Formula; System; Functional; Remark; Result
GeO2 in the amorphous state; reaction Ge-O + CH3OH → Ge-OCH3 + H-O of one molecule with one Ge-O bond, one representative site, d(Ge–O) = 1.76 Å, ∠Ge–O–Ge = 116°, attacked Ge bound to 4 O, leaving O to 2 Ge; PBE0-D3(BJ) on r2SCAN+rVV10 geometries; "barely checked against measurements; a learned potential made the glass; probably about 0.2 eV too low, to judge by coupled cluster on molecules; the highest of 2 saddles; a higher saddle may lie on the way"; "transition-state energy relative to the gas-phase molecule and pristine glass 1.10 eV; Ea (from the molecule's lowest state next to the bond) 0.94 eV"
(2×1)-reconstructed Si(100) carrying one H on every dimer atom; "etch step (*Si)SiBr3 + Br(g) → *Si• + SiBr4(g) (Br• breaking the last Si-Si back bond; once the site has reacted with 2 HBr), periodic surface cell, 1.18 nm² in area"; r2SCAN+rVV10; "this method missed its lab check on barriers; a barrierless path may exist; semilocal DFT tends to lower or remove radicals' barriers; the path was followed in a higher electronic state; without the halogen atom's spin-orbit coupling"; apparent activation barrier relative to the separated reactants 0.21 eV
amorphous Nb2O5; reaction Nb-O + NH3 → Nb-NH2 + H-O of one molecule with one Nb-O bond, at one 2 Å bond picked as typical, with the attacked Nb bonded to 6 O, and the leaving O to 2 Nb at an angle of 148° to the bond; r2SCAN on r2SCAN+rVV10 geometries; "barely checked against measurements; a learned potential made the glass; other bonds change too; probably about 0.2 eV too low, to judge by coupled cluster on molecules; the search is unsure in glasses with a metal; the attacked bond doesn't fully break"; transition-state energy relative to the gas-phase molecule and pristine glass 1.72 eV
clean GaAs(001) β2(2×4); reaction PH2C(CH3)3(g) → PHC(CH3)3* + H* (dissociative adsorption) at the two atoms of one dimer (bare As and bare As), top-dimer site, 2.55 nm² simulation cell; rev-vdW-DF2//r2SCAN+rVV10; r2SCAN+rVV10 missed its lab check on barriers; "relative energy of the transition state (zero = separated reactants) 0.44 eV; reverse reaction barrier measured from an intermediate 0.82 eV"
Si-rich a-SiN:H with 13 at.% H (Si52N56H16 model); reaction Si-Si + H2 → Si-H + H-Si of one molecule with one Si-Si bond, at a representative 2.43 Å Si–Si bond, attacked Si coordinated by 1 H, 2 N and 1 Si, leaving Si by 3 N and 1 Si at 91°, 98° and 145° to the bond; r2SCAN on r2SCAN+rVV10 geometries; "barely checked against measurements; the glass is a bond-switching model; other bonds change too; probably about 0.2 eV too low, to judge by coupled cluster on molecules"; "transition-state energy relative to the gas-phase molecule and pristine glass 2.34 eV; Ea (from the molecule's lowest state next to the bond) 2.30 eV"
Hf2Si2O5N2 in the amorphous state; reaction Si-O + H2 → Si-H + H-O of one molecule with one Si-O bond, single Si–O bond (1.61 Å) selected for a low-lying transition state, with the Si under attack coordinated by 3 O + 1 N and the leaving O coordinated by 1 Si + 1 Hf, angle to the bond 97°; PBE0-D3(BJ) on r2SCAN+rVV10 geometries; "barely checked against measurements; a learned potential made the glass; other bonds change too; probably about 0.2 eV too low, to judge by coupled cluster on molecules; the search is unsure in glasses with a metal; the attacked bond doesn't fully break; a higher saddle may lie on the way"; transition-state energy relative to the gas-phase molecule and pristine glass 1.23 eV
SiCO glass without hydrogen (carbon content 9 at.%, represented by Si42C10O64); reaction Si-O + H2S → Si-SH + H-O of one molecule with one Si-O bond, scission of one 1.68 Å bond chosen for its low-lying transition state, with 3 O and 1 C around the attacked silicon and 2 Si subtending 125° at the leaving oxygen; r2SCAN on r2SCAN+rVV10 geometries; "barely checked against measurements; the glass is a bond-switching model; probably about 0.2 eV too low, to judge by coupled cluster on molecules"; "transition-state energy relative to the gas-phase molecule and pristine glass 0.78 eV; Ea (from the molecule's lowest state next to the bond) 0.96 eV"
LaAlO3 in the amorphous state; reaction Al-O + NH3 → Al-NH2 + H-O of one molecule with one Al-O bond, mean of representative bonds, n = 3; PBE0-D3(BJ) on r2SCAN+rVV10 geometries; "barely checked against measurements; a learned potential made the glass; probably about 0.2 eV too low, to judge by coupled cluster on molecules; the search is unsure in glasses with a metal; at some sites the attacked bond doesn't fully break; at some sites it includes a lasting rearrangement of the glass"; transition-state energy relative to the gas-phase molecule and pristine glass 1.97 eV
a-SiBCN (8 at.% H, Si28B24N54C8H10 supercell); reaction B-N + CH3OH → B-OCH3 + H-N of one molecule with one B-N bond, one B–N bond (1.45 Å, chosen for a low saddle-point energy), B under attack 3-fold coordinated by N, leaving N shared by 1 H and 2 B at 104° and 118° to the bond; r2SCAN on r2SCAN+rVV10 geometries; "barely checked against measurements; the glass is a bond-switching model; this glass's gap and easiest reactions may be those of defects; probably about 0.2 eV too low, to judge by coupled cluster on molecules; the attacked bond doesn't fully break"; transition-state energy relative to the gas-phase molecule and pristine glass -0.24 eV
HfAl2O5 in the amorphous state; reaction Hf-O + NH3 → Hf-NH2 + H-O of one molecule with one Hf-O bond, lowest among the bonds of this kind examined; rev-vdW-DF2 on r2SCAN+rVV10 geometries; "barely checked against measurements; a learned potential made the glass; probably about 0.2 eV too low, to judge by coupled cluster on molecules; the search is unsure in glasses with a metal; the molecule may have easier ways to react; the attacked bond doesn't fully break; a higher saddle may lie on the way"; transition-state energy relative to the gas-phase molecule and pristine glass 0.03 eV
amorphous sp²-BN; reaction B-N + H2S → B-SH + H-N of one molecule with one B-N bond, representative scissile bond of 1.42 Å, attacked B center 3-fold coordinated by N, departing N 3-fold by B, angled 102° and 115° from that bond; r2SCAN+rVV10; "barely checked against measurements; the glass is a bond-switching model; probably about 0.2 eV too low, to judge by coupled cluster on molecules; the attacked bond doesn't fully break"; "transition-state energy relative to the gas-phase molecule and pristine glass 1.82 eV; Ea (from the molecule's lowest state next to the bond) 1.79 eV"
amorphous As2Se3; reaction As-As + H2 → As-H + H-As of one molecule with one As-As bond, at one 2.54 Å bond picked for a low transition state, with the attacked As bonded to 2 Se and 1 As, and the leaving As to 2 Se and 1 As at angles of 84° and 99° to the bond; rev-vdW-DF2 on r2SCAN+rVV10 geometries; "barely checked against measurements; a learned potential made the glass; other bonds change too; probably about 0.2 eV too low, to judge by coupled cluster on molecules; the gap nearly closes, so one determinant may be unreliable"; "transition-state energy relative to the gas-phase molecule and pristine glass 1.54 eV; Ea (from the molecule's lowest state next to the bond) 1.56 eV"
Si46N32C26H28 model of a-SiCN:H at 21 at% H; reaction Si-N + H2 → Si-H + H-N of one molecule with one Si-N bond, representative scissile bond of 1.79 Å, attacked Si center 4-fold coordinated by N, departing N 3-fold by Si, angled 115° and 124° from that bond; rev-vdW-DF2 on r2SCAN+rVV10 geometries; "barely checked against measurements; the glass is a bond-switching model; this glass's gap and easiest reactions may be those of defects; probably about 0.2 eV too low, to judge by coupled cluster on molecules"; "transition-state energy relative to the gas-phase molecule and pristine glass 2.39 eV; Ea (from the molecule's lowest state next to the bond) 1.91 eV"
amorphous SiO2 with a surface F coverage of 4.1 nm⁻²; "etch step (*O)SiF3 + HF(g) + NH3(g) → *OH + NH3(g) + SiF4(g) (HF breaking the last Si-O back bond, with NH3 as the proton's relay; once the site has reacted with 2 HF), at the Si atom initially coordinated to three F at 1.56, 1.57 and 1.57 Å and one O at 1.60 Å, breaking the 1.60 Å bond, 1.45 nm² supercell"; HSE06-D3(BJ)//r2SCAN+rVV10 with a CCSD(T) cluster correction; "r2SCAN+rVV10 missed its lab check on barriers; a barrierless path may exist; a higher saddle may lie on the way; one patch of a glass that a learned potential made; one site of one small amorphous model; the saddle covers only a later part of the step; the surface is metastable, as it has a lower form"; transition state energy ETS referenced to the free reactants -0.51 eV
Zr2Al2O7 in the amorphous state; reaction Zr-O + H2 → Zr-H + H-O of one molecule with one Zr-O bond, one Zr–O bond (2.12 Å, chosen for a low saddle-point energy), Zr under attack 6-fold coordinated by O, leaving O shared by 2 Al and 1 Zr at 108° and 130° to the bond; r2SCAN on r2SCAN+rVV10 geometries; "barely checked against measurements; a learned potential made the glass; probably about 0.2 eV too low, to judge by coupled cluster on molecules; the search is unsure in glasses with a metal; the attacked bond doesn't fully break"; "transition-state energy relative to the gas-phase molecule and pristine glass 1.30 eV; Ea (from the molecule's lowest state next to the bond) 0.81 eV"
(2×1)-reconstructed Ge(100) carrying one Br on every dimer atom; etch step (*Ge)2(*GeBr)GeBr + Cl(g) → (*Ge)2GeBrCl + *GeBr• (Cl• breaking the Ge-Ge dimer bond), periodic surface cell, 1.28 nm² in area; HSE06-D3(BJ)//r2SCAN+rVV10 with a ωB97M-V cluster correction; "r2SCAN+rVV10 missed its lab check on barriers; a barrierless path may exist; semilocal DFT tends to lower or remove radicals' barriers; without the halogen atom's spin-orbit coupling"; apparent activation barrier relative to the separated reactants -1.03 eV
fluorinated anatase TiO2(101) (10.3 F nm⁻²); ligand transfer F* + AlCl(CH3)2 → CH3* + AlFCl(CH3), which hands CH3 to a top Ti atom (originally bonded to 4 O and 2 F), periodic surface cell, 1.16 nm² in area; r2SCAN+rVV10; "this method missed its lab check on barriers; a higher saddle may lie on the way; the path was followed in a higher electronic state"; "apparent activation barrier relative to the separated reactants -0.21 eV; Ea,rev (from the adsorbed products) 0.62 eV"
amorphous SiO_x (x = 1.75) in a supercell of composition Si40O70; reaction Si-Si + HCl → Si-Cl + H-Si of one molecule with one Si-Si bond, one bond of length 2.3 Å picked for a low product, attacked Si linked to 3 O and 1 Si, leaving Si linked to 3 O and 1 Si making 110°, 110° and 111° with the bond; PBE0-D3(BJ) on r2SCAN+rVV10 geometries; "barely checked against measurements; the glass is a bond-switching model; other bonds change too; probably about 0.2 eV too low, to judge by coupled cluster on molecules; the highest of 2 saddles"; "transition-state energy relative to the gas-phase molecule and pristine glass 2.07 eV; Ea (from the molecule's lowest state next to the bond) 2.50 eV"
amorphous Ta3N5; reaction Ta-N + H2 → Ta-H + H-N of one molecule with one Ta-N bond, at one 2.15 Å bond picked as typical, with the attacked Ta bonded to 6 N, and the leaving N to 4 Ta at angles of 77°, 103° and 163° to the bond; PBE0-D3(BJ) on r2SCAN+rVV10 geometries; "barely checked against measurements; a learned potential made the glass; probably about 0.2 eV too low, to judge by coupled cluster on molecules; the search is unsure in glasses with a metal; the attacked bond doesn't fully break"; transition-state energy relative to the gas-phase molecule and pristine glass 1.55 eV
methyl-terminated OSG (SiCOH) with Me/Si ≈ 0.33 (Si30C10O55H30 cell); reaction Si-O + H2S → Si-SH + H-O of one molecule with one Si-O bond, cleavage of one 1.63 Å bond chosen for a low-lying product, between an attacked Si bonded to 3 O and 1 C and a leaving O bridging 2 Si at an angle of 151°; PBE0-D3(BJ) on r2SCAN+rVV10 geometries; "barely checked against measurements; the glass is a bond-switching model; probably about 0.2 eV too low, to judge by coupled cluster on molecules"; "transition-state energy relative to the gas-phase molecule and pristine glass 1.64 eV; Ea (from the molecule's lowest state next to the bond) 1.61 eV"
porous organosilica glass (SiCOH) with Me/Si = 2/3 (simulation cell: Si27C18O45H54); reaction Si-O + CH3OH → Si-OCH3 + H-O of one molecule with one Si-O bond, mean of representative bonds, n = 3; r2SCAN on r2SCAN+rVV10 geometries; "barely checked against measurements; the glass is a bond-switching model; probably about 0.2 eV too low, to judge by coupled cluster on molecules"; "transition-state energy relative to the gas-phase molecule and pristine glass 1.60 eV; Ea (from the molecule's lowest state next to the bond) 1.82 eV"
otherwise adsorbate-free AlN(10-10) surface; "reaction Mg(C5H5)2(g) + NH2* → NH(MgC5H5)* + C5H6(g) (exchange with a surface group; the two bonds swap partners) at a surface Al atom, H adsorbed on a neighbouring N atom, 1.23 nm² slab cell"; r2SCAN+rVV10; "not checked against measurements; a higher saddle may lie on the way; a lower path may exist; crowded by its periodic images"; "relative energy of the transition state (zero = separated reactants) -0.35 eV; activation energy of the reverse reaction starting from the adsorbed products 0.15 eV"
borosilicate glass with a 4:15 molar ratio of boron to silicon (model composition Si30B8O72); reaction Si-O + NH3 → Si-NH2 + H-O of one molecule with one Si-O bond, one representative site, d(Si–O) = 1.61 Å, ∠Si–O–Si = 144°, attacked Si bound to 4 O, leaving O to 2 Si; PBE0-D3(BJ) on r2SCAN+rVV10 geometries; "barely checked against measurements; the glass is a bond-switching model; probably about 0.2 eV too low, to judge by coupled cluster on molecules"; "transition-state energy relative to the gas-phase molecule and pristine glass 1.59 eV; Ea (from the molecule's lowest state next to the bond) 1.96 eV"
borophosphosilicate glass with three B and two P to 14 Si (modelled as Si28B6P4O75); reaction P=O + H2 → P(H)-OH of one molecule with one P=O bond, at one 1.46 Å bond picked for a low transition state, with the attacked P bonded to O at 1.46, O at 1.55, O at 1.57 and O at 1.57 Å, and the double bond's O to 1 P; r2SCAN on r2SCAN+rVV10 geometries; "barely checked against measurements; the glass is a bond-switching model; probably about 0.2 eV too low, to judge by coupled cluster on molecules; the highest of 2 saddles; a higher saddle may lie on the way"; "transition-state energy relative to the gas-phase molecule and pristine glass 1.58 eV; Ea (from the molecule's lowest state next to the bond) 1.27 eV"
La2Si2O7 in the amorphous state; reaction La-O + H2 → La-H + H-O of one molecule with one La-O bond, one scissile bond of 2.36 Å chosen for a low-energy transition state and product, 7 O around the attacked La, 3 La around the leaving O at 109° and 110° to the scissile bond; rev-vdW-DF2 on r2SCAN+rVV10 geometries; "barely checked against measurements; a learned potential made the glass; probably about 0.2 eV too low, to judge by coupled cluster on molecules; the search is unsure in glasses with a metal; the attacked bond doesn't fully break"; transition-state energy relative to the gas-phase molecule and pristine glass 0.42 eV
SrTiO3 in the amorphous state; reaction Ti-O + NH3 → Ti-NH2 + H-O of one molecule with one Ti-O bond, mean of representative bonds, n = 3; r2SCAN on r2SCAN+rVV10 geometries; "barely checked against measurements; a learned potential made the glass; probably about 0.2 eV too low, to judge by coupled cluster on molecules; the search is unsure in glasses with a metal; at some sites the attacked bond doesn't fully break"; transition-state energy relative to the gas-phase molecule and pristine glass 2.16 eV
phosphosilicate glass (PSG) with P:Si = 1:8 (Si32P4O74 model); reaction P=O + HCl → P(Cl)-OH of one molecule with one P=O bond, selected typical bond: 1.45 Å, bonds from target P to O: 1.45, 1.57, 1.57 and 1.58 Å, coordination of the double-bond O: 1 P; r2SCAN+rVV10; "barely checked against measurements; the glass is a bond-switching model; probably about 0.2 eV too low, to judge by coupled cluster on molecules"; "transition-state energy relative to the gas-phase molecule and pristine glass 1.05 eV; Ea (from the molecule's lowest state next to the bond) 1.30 eV"
Al3O3N in the amorphous state; reaction Al-N + H2 → Al-H + H-N of one molecule with one Al-N bond, site: 1.93 Å Al–N bond selected for low product energy, Al coordinated by 2 O and 2 N, leaving N by 4 Al, angles to the bond 100°, 107° and 107°; r2SCAN+rVV10; "barely checked against measurements; a learned potential made the glass; other bonds change too; probably about 0.2 eV too low, to judge by coupled cluster on molecules; the search is unsure in glasses with a metal"; "transition-state energy relative to the gas-phase molecule and pristine glass 2.41 eV; Ea (from the molecule's lowest state next to the bond) 1.11 eV"
hydrogenated amorphous carbon (a-C:H) with 36% H (modelled as C96H54); reaction C=C + NH3 → C(NH2)-CH of one molecule with one C=C bond, at one 1.35 Å bond picked as typical, with the attacked C bonded to 3 C, and the double bond's other C to 1 H and 2 C at angles of 120° and 124° to the bond; rev-vdW-DF2 on r2SCAN+rVV10 geometries; "barely checked against measurements; the glass is a bond-switching model; probably about 0.2 eV too low, to judge by coupled cluster on molecules"; "transition-state energy relative to the gas-phase molecule and pristine glass 3.34 eV; Ea (from the molecule's lowest state next to the bond) 3.78 eV"
hydrogenated amorphous silicon carbide (a-SiC:H, 42 at.% H, Si40C44H60 cell); reaction Si-H + H2S → Si-SH + H2 of one molecule with one Si-H bond, one 1.49 Å bond chosen for a low-energy saddle point, first coordination shell 1 H + 3 C around the attacked Si and 1 Si around the leaving H; r2SCAN on r2SCAN+rVV10 geometries; "barely checked against measurements; the glass is a bond-switching model; probably about 0.2 eV too low, to judge by coupled cluster on molecules"; "transition-state energy relative to the gas-phase molecule and pristine glass 1.82 eV; Ea (from the molecule's lowest state next to the bond) 1.50 eV"
HfO2 in the amorphous state; reaction Hf-O + H2S → Hf-SH + H-O of one molecule with one Hf-O bond, representative scissile bond of 2.01 Å, attacked Hf center 5-fold coordinated by O, departing O 3-fold by Hf, angled 104° and 137° from that bond; PBE0-D3(BJ) on r2SCAN+rVV10 geometries; "barely checked against measurements; a learned potential made the glass; other bonds change too; probably about 0.2 eV too low, to judge by coupled cluster on molecules; the search is unsure in glasses with a metal; the attacked bond doesn't fully break"; "transition-state energy relative to the gas-phase molecule and pristine glass 4.59 eV; Ea (from the molecule's lowest state next to the bond) 0.18 eV"
MgSiO3 in the amorphous state; reaction Mg-O + NH3 → Mg-NH2 + H-O of one molecule with one Mg-O bond, at a representative 1.96 Å Mg–O bond, with the attacked Mg coordinated by 4 O, and the leaving O by 1 Si and 3 Mg at 90°, 95° and 156° to that bond; r2SCAN+rVV10; "barely checked against measurements; a learned potential made the glass; other bonds change too; probably about 0.2 eV too low, to judge by coupled cluster on molecules; the search is unsure in glasses with a metal; the attacked bond doesn't fully break"; "transition-state energy relative to the gas-phase molecule and pristine glass 2.08 eV; Ea (from the molecule's lowest state next to the bond) 1.37 eV"